{"formula": "In1 Pd2 Rh1 Sc4", "sg": "R-3m", "case": "substitutional Li impurity at the Pd site, 1 in 8", "xc": "PBEsol", "D(E) averaged from about 0.4 eV below to about 0.4 eV above EF [states/eV per atom]": 0.672}
{"formula": "Al1 Ga4 Pd1", "sg": "I4/mcm", "xc": "mBEEF", "remark": "doubtful", "D(E) averaged from about 0.4 eV below to about 0.4 eV above EF [states/eV per atom]": 0.252}
{"formula": "Ir1 Li2 Si3", "sg": "P63/mmc", "case": "neutral interstitial N, 36-atom cell", "xc": "r2SCAN", "D(E) averaged from about 0.4 eV below to about 0.4 eV above EF [states/eV per atom]": 0.250}
{"formula": "NbW2MoS8", "sg": "P1", "case": "Cr substituting for W (site 1 of 2), 1 in 6", "xc": "GFN1-xTB (tight binding)", "D(E) averaged from about 0.4 eV below to about 0.4 eV above EF [states/eV per atom]": 0.502}
{"formula": "C9 Ge5 Si2", "sg": "Pm", "case": "substitutional Li impurity at the Si site (next to 1 C), 25% Li", "xc": "HSEsol", "D(E) averaged from about 0.4 eV below to about 0.4 eV above EF [states/eV per atom]": 0.102}
{"formula": "Ir1 Si1 Ti1", "sg": "P31m", "xc": "BEEF-vdW", "remark": "doubtful: the average over energy may be far from the value at the Fermi level itself, and can even change the other way", "D(E) averaged from about 0.4 eV below to about 0.4 eV above EF [states/eV per atom]": 0.668}
{"formula": "Te3 Zr1", "sg": "P21/m", "case": "substitutional Br impurity at the Te site (site 3 of 3), 1 in 24", "xc": "r²SCAN+D3(BJ)", "remark": "doubtful", "D(E) averaged from about 0.4 eV below to about 0.4 eV above EF [states/eV per atom]": 0.243}
{"formula": "Ge9 Sn1", "sg": "Imm2", "xc": "HSE06", "D(E) averaged from about 0.4 eV below to about 0.4 eV above EF [states/eV per atom]": 0.012}